DFT results

Q: What does HSE give for Al3Rh2Mn (P4/mmm) (under biaxial strain of +1.5% in the (001) plane)?
A: The density of states within about 0.2 eV of the Fermi level is 0.229 states/eV per atom, the spin polarisation near the Fermi level is -21.78 %, the largest spin moment on one atom is 3.744 μB, the energy relative to the unstrained cell is 4.838 meV/atom and the mean in-plane stress, positive in tension is 3.353 GPa.

Q: What does HSE give for CuIrHf (Cmcm) (under biaxial strain of -1.6% in the (010) plane)?
A: The density of states within about 0.2 eV of the Fermi level is 0.447 states/eV per atom, the energy relative to the unstrained cell is 7.332 meV/atom and the mean in-plane stress, positive in tension is -4.627 GPa.

Q: What does GGA-PBEsol give for NiAs-type ScTe (under biaxial strain of +2% in the (11-20) plane)?
A: The density of states within about 0.2 eV of the Fermi level is 0.853 states/eV per atom, the mean Fermi velocity is 3.036 10⁵ m/s, the energy relative to the unstrained cell is 7.668 meV/atom and the mean in-plane stress, positive in tension is 2.349 GPa.

Q: What does OFR2 give for MgScZr2 (Pmm2)?
A: The density of states within about 0.2 eV of the Fermi level is 0.991 states/eV per atom and the mean Fermi velocity is 2.312 10⁵ m/s.

Q: What does r²SCAN give for Mo5Ta3 (Fmmm) (lattice parameters set to W3Mo5 values)?
A: The density of states within about 0.2 eV of the Fermi level is 0.462 states/eV per atom.

Q: What does AM05 give for ZnCuPtSr (R3m) (uniaxial strain ∥ [1-100]: +2.4%)?
A: The density of states within about 0.2 eV of the Fermi level is 0.396 states/eV per atom and the mean Fermi velocity is 6.172 10⁵ m/s.

Q: What does optB88-vdW give for Zr2NbSiC4 (P3m1)?
A: The density of states within about 0.2 eV of the Fermi level is 0.385 states/eV per atom.

Task: estimate the WC result for Hf2RhCu3 (P4mm).
Answer: density of states within about 0.2 eV of the Fermi level 0.503 states/eV per atom

Task: estimate the WC result for TiTa2Mo (Fm-3m).
Answer: density of states within about 0.2 eV of the Fermi level 1.447 states/eV per atom and mean Fermi velocity 4.586 10⁵ m/s

Task: estimate the r²SCAN+D3(BJ)-ATM result for Ti2HfSe6 (R-3).
Answer: density of states within about 0.2 eV of the Fermi level 0.113 states/eV per atom

Task: estimate the optPBE-vdW result for RhNa2 (Fm-3m).
Answer: density of states within about 0.2 eV of the Fermi level 2.191 states/eV per atom, mean Fermi velocity 1.017 10⁵ m/s, spin polarisation near the Fermi level -77.91 %, elastic constant C11 19.53 GPa, elastic constant C12 13.46 GPa and elastic constant C44 -1.05 GPa

Q: What does r²SCAN+rVV10 give for Al4Cu3Rh (P4/mmm)?
A: The density of states within about 0.2 eV of the Fermi level is 0.308 states/eV per atom.

Q: What does GGA-PBEsol give for SnZnNa2STe3 (Cm)?
A: The density of states within about 0.2 eV of the Fermi level is 0.085 states/eV per atom.

Task: estimate the PBEsol+D3(BJ) result for SnCu2Au2Sb (I4mm).
Answer: density of states within about 0.2 eV of the Fermi level 0.309 states/eV per atom

Q: What does r²SCAN give for AlGa2ZnCa (I-4m2)?
A: The density of states within about 0.2 eV of the Fermi level is 0.190 states/eV per atom.

Q: What does rev-vdW-DF2 give for Sn2SiGe2 (R3m)?
A: The density of states within about 0.2 eV of the Fermi level is 0.106 states/eV per atom.

Task: estimate the HISS result for PtSi2 (Fm-3m) (lattice parameters set to NiSi2 values).
Answer: density of states within about 0.2 eV of the Fermi level 0.128 states/eV per atom

Task: estimate the LDA result for Heusler GaMnCo2 (Fm-3m).
Answer: density of states within about 0.2 eV of the Fermi level 0.524 states/eV per atom, mean Fermi velocity 1.934 10⁵ m/s, spin polarisation near the Fermi level 84.91 % and largest spin moment on one atom 2.509 μB
As measured, it has an ordered moment of 3 μB (L21, for Mn).

Task: estimate the GGA-PBEsol result for Mo4Ti (R-3m).
Answer: density of states within about 0.2 eV of the Fermi level 0.536 states/eV per atom

Task: estimate the HSE result for IrMo2 (I4/mmm).
Answer: density of states within about 0.2 eV of the Fermi level 0.378 states/eV per atom and mean Fermi velocity 7.194 10⁵ m/s

Task: estimate the GGA-PBEsol result for MnP-type PtGe (Pnma) (under biaxial strain of -3% in the (001) plane).
Answer: density of states within about 0.2 eV of the Fermi level 0.294 states/eV per atom, energy relative to the unstrained cell 22.93 meV/atom and mean in-plane stress, positive in tension -7.454 GPa

Task: estimate the HSE result for Al5CuRh4 (P-6m2) (lattice parameters set to Ag4CuAl5 values).
Answer: density of states within about 0.2 eV of the Fermi level 0.543 states/eV per atom

Q: What does optB88-vdW give for MgTi (P4/nmm)?
A: The density of states within about 0.2 eV of the Fermi level is 0.603 states/eV per atom.

Q: What does LAK give for CoHf2 (I4/mcm)?
A: The density of states within about 0.2 eV of the Fermi level is 0.935 states/eV per atom.